DFT results

rhombohedral Al2GaYO6 (space group R32, #155) / LDA (remark: doubtful: it includes the strain energy of another functional's geometry) / alloy formation enthalpy from the R-3c parent compounds YAlO3 and GaAlO3 69.12 meV atom⁻¹